Computed values

Crystal & Symmetry & System & Method & Remark & Result \\
\hline
Ti$_{5}$O & C2/c, #15 & - & PBEsol+DMFT & - & maximum PM-phase persistent d-shell moment 0.117 Bohr magnetons; largest instantaneous d-electron local moment 1.649 Bohr magnetons; effective mass enhancement 1.236 \\
Cu$_{2}$SrB$_{2}$O$_{6}$ & I4/mcm, #140 & boron-site germanium, site fraction 1/8 & PBEsol+DMFT & not the ground state & maximum PM-phase persistent d-shell moment 0.854 Bohr magnetons; largest instantaneous d-electron local moment 0.952 Bohr magnetons \\
Mn3Al10 & P63/mmc & Re substituting for Mn, 1 in 6 & PBEsol+DMFT & - & maximum PM-phase persistent d-shell moment 1.116 Bohr magnetons; largest instantaneous d-electron local moment 2.182 Bohr magnetons \\
CrNaSe$_{2}$ & P-3m1, #164 & neutral sodium vacancy, 36-atom simulation cell & PBEsol+DMFT & - & maximum PM-phase persistent d-shell moment 3.220 Bohr magnetons; largest instantaneous d-electron local moment 3.426 Bohr magnetons \\
Al$_{3}$Fe$_{8}$(10-11) surface & R-3m, #166 & film thickness 6.9 Å & PBEsol+DMFT & - & maximum PM-phase persistent d-shell moment 2.467 Bohr magnetons; largest instantaneous d-electron local moment 2.708 Bohr magnetons \\
GaCrTaC(11-20) surface & P-3m1, #164 & film thickness 4.5 Å & PBEsol+DMFT & - & maximum PM-phase persistent d-shell moment 0.778 Bohr magnetons; largest instantaneous d-electron local moment 2.095 Bohr magnetons; effective mass enhancement 1.533 \\
NbVFe2 & P4/mmm & (110) surface, 7.9 Å film & PBEsol+DMFT & - & maximum PM-phase persistent d-shell moment 0.558 Bohr magnetons; largest instantaneous d-electron local moment 1.940 Bohr magnetons; effective mass enhancement 1.555 \\
Cr$_{2}$B & I4/mcm, #140 & boron-site chlorine, 12.5% Cl doping & PBEsol+DMFT & - & maximum PM-phase persistent d-shell moment 0.287 Bohr magnetons; largest instantaneous d-electron local moment 1.984 Bohr magnetons \\
Ir$_{3}$Cr & Pm-3m, #221 & - & PBEsol+DMFT & - & maximum PM-phase persistent d-shell moment 1.014 Bohr magnetons; largest instantaneous d-electron local moment 2.256 Bohr magnetons \\
WNbS$_{2}$Se$_{2}$ & C2/m, #12 & - & PBEsol+DMFT & - & maximum PM-phase persistent d-shell moment 0.155 Bohr magnetons; largest instantaneous d-electron local moment 1.692 Bohr magnetons; effective mass enhancement 1.062 \\
γ-TiAl & P4/mmm & Lu substituting for Ti, 1 in 16 & PBEsol+DMFT & - & maximum PM-phase persistent d-shell moment 0.357 Bohr magnetons; largest instantaneous d-electron local moment 1.674 Bohr magnetons \\
TaCo3 & P63/mmc & (0001) surface, 4.1 Å film & PBEsol+DMFT & - & maximum PM-phase persistent d-shell moment 0.451 Bohr magnetons; largest instantaneous d-electron local moment 1.497 Bohr magnetons; effective mass enhancement 1.774 \\
Au$_{3}$FeCr$_{2}$Hf$_{3}$Si$_{6}$ & F222, #22 & - & PBEsol+DMFT & - & maximum PM-phase persistent d-shell moment 2.745 Bohr magnetons; largest instantaneous d-electron local moment 3.158 Bohr magnetons \\
TiFeIrIn & F-43m & - & PBEsol+DMFT & - & maximum PM-phase persistent d-shell moment 0.331 Bohr magnetons; largest instantaneous d-electron local moment 1.773 Bohr magnetons \\
GaCrMg$_{14}$ & P-6m2, #187 & - & PBEsol+DMFT & - & maximum PM-phase persistent d-shell moment 4.085 Bohr magnetons; largest instantaneous d-electron local moment 4.179 Bohr magnetons \\
PdPbO$_{2}$ & Imma, #74 & - & PBEsol+DMFT & - & maximum PM-phase persistent d-shell moment 0.025 Bohr magnetons; largest instantaneous d-electron local moment 0.873 Bohr magnetons \\
Fe6BSi2 & P31m & neutral B-on-Si antisite, 27-atom cell & PBEsol+DMFT & - & maximum PM-phase persistent d-shell moment 1.638 Bohr magnetons; largest instantaneous d-electron local moment 2.224 Bohr magnetons \\
MoWV$_{2}$S$_{8}$ & P-6m2, #187 & neutral molybdenum on the vanadium site, 36-atom simulation cell & PBEsol+DMFT & - & maximum PM-phase persistent d-shell moment 0.468 Bohr magnetons; largest instantaneous d-electron local moment 1.807 Bohr magnetons \\
Ti$_{3}$CAs & Cmcm, #63 & - & PBEsol+DMFT & - & maximum PM-phase persistent d-shell moment 0.093 Bohr magnetons; largest instantaneous d-electron local moment 1.602 Bohr magnetons; effective mass enhancement 1.142 \\
CrLiSe$_{2}$ & - & film, in (11-20) orientation,, t$_{film}$ ≈ 7 Å, surface ∥ parent {110}_cubic, outermost Li → Na & PBEsol+DMFT & - & maximum PM-phase persistent d-shell moment 3.198 Bohr magnetons; largest instantaneous d-electron local moment 3.443 Bohr magnetons \\
AuMnO$_{3}$(100) surface & P2$_{1}$/m, #11 & film thickness 4.4 Å & PBEsol+DMFT & not the ground state & maximum PM-phase persistent d-shell moment 3.848 Bohr magnetons; largest instantaneous d-electron local moment 3.938 Bohr magnetons \\
Nb$_{3}$B$_{4}$ & C2/m, #12 & niobium-site silver (12-fold site), site fraction 1/15 & PBEsol+DMFT & - & maximum PM-phase persistent d-shell moment 0.075 Bohr magnetons; largest instantaneous d-electron local moment 1.683 Bohr magnetons \\
Ti3MnPt12 & P4/mmm & neutral Pt vacancy (site 3 of 5), 32-atom cell & PBEsol+DMFT & - & maximum PM-phase persistent d-shell moment 4.009 Bohr magnetons; largest instantaneous d-electron local moment 4.093 Bohr magnetons \\
Ta$_{2}$NiO$_{6}$(001) surface & P4$_{2}$/mnm, #136 & film thickness 13.5 Å & PBEsol+DMFT & - & maximum PM-phase persistent d-shell moment 1.935 Bohr magnetons; largest instantaneous d-electron local moment 1.959 Bohr magnetons \\
FeLaSi$_{2}$(11-20) surface & R-3m, #166 & film thickness 3.9 Å & PBEsol+DMFT & - & maximum PM-phase persistent d-shell moment 1.825 Bohr magnetons; largest instantaneous d-electron local moment 2.252 Bohr magnetons; effective mass enhancement 3.498 \\
VW2Si6 & C222 & - & PBEsol+DMFT & - & maximum PM-phase persistent d-shell moment 0.217 Bohr magnetons; largest instantaneous d-electron local moment 1.817 Bohr magnetons; effective mass enhancement 1.125 \\
Fe4RhPt & F-43m & - & PBEsol+DMFT & - & maximum PM-phase persistent d-shell moment 2.061 Bohr magnetons; largest instantaneous d-electron local moment 2.507 Bohr magnetons \\
NiMn$_{2}$Cr & Fm-3m, #225 & chromium-site tin, site fraction 1/8 & PBEsol+DMFT & - & maximum PM-phase persistent d-shell moment 2.164 Bohr magnetons; largest instantaneous d-electron local moment 2.804 Bohr magnetons \\
GeBi$_{2}$Te$_{4}$ & R-3m, #166 & bismuth-site cobalt, site fraction 1/8 & PBEsol+DMFT & - & maximum PM-phase persistent d-shell moment 0.116 Bohr magnetons; largest instantaneous d-electron local moment 1.323 Bohr magnetons \\
Fe8N & - & (101) film, about 8 Å thick, with Al for the outermost Fe & PBEsol+DMFT & - & maximum PM-phase persistent d-shell moment 2.602 Bohr magnetons; largest instantaneous d-electron local moment 2.798 Bohr magnetons \\
CoRhRu & I4mm, #107 & - & PBEsol+DMFT & - & maximum PM-phase persistent d-shell moment 0.594 Bohr magnetons; largest instantaneous d-electron local moment 1.618 Bohr magnetons \\
TiCr$_{2}$O$_{4}$ & C2/c, #15 & - & PBEsol+DMFT & - & maximum PM-phase persistent d-shell moment 3.850 Bohr magnetons; largest instantaneous d-electron local moment 3.917 Bohr magnetons \\